In<sub>5</sub>GaAs<sub>3</sub>Sb<sub>3</sub> in P3m1 by PET-MAD-S 1.6 (machine-learned potential) -> VRH shear modulus G 23.21 GPa, isotropic Young's modulus in the Voigt–Reuss–Hill (VRH) scheme 60.08 GPa, elastic stiffness c11 81.50 GPa, elastic stiffness c12 32.38 GPa, elastic stiffness c13 28.97 GPa, elastic stiffness c33 95.61 GPa